With r2SCAN meta-GGA, we obtain for Au1 Cr1 Pt6 (space group P4/mmm, #123) a total DOS at the Fermi energy calculated with SOC of 0.95 per eV per atom.
With r2SCAN meta-GGA, we obtain for In3 Ir2 Pd1 Y3 (space group P-62m, #189) a total DOS at the Fermi energy calculated with SOC of 0.60 per eV per atom.